First-principles data

MVS run on Cd₃SeTe₃Zn (P3m1, no. 156) finished: computed smallest direct gap = 1.872 eV
MACE-MPA-0 (machine-learned potential) run on Al₂KO₆Ta (R3̄, no. 148) finished: elastic constant C11 = 213.4 GPa, elastic constant C12 = 19.58 GPa, elastic constant C13 = 23.10 GPa, elastic constant C33 = 292.1 GPa, elastic constant C44 = -213.1 GPa